Formula; Space group; Method; Remark; Magnetic moment [μB per atom]
cubic Sr4Ca3Pd17; P-43m; r2SCAN meta-GGA; -; 0.00
triclinic MgIn14TcO24; P-1; HSEsol; the magnetic order is undecided; 0.07
tetragonal CuZnBeAlTe4; I-4; r²SCAN+rVV10; -; 0.00
triclinic LaBi8Fe7(BO3)16; P-1; r²SCAN+U; the magnetic order is undecided; 0.06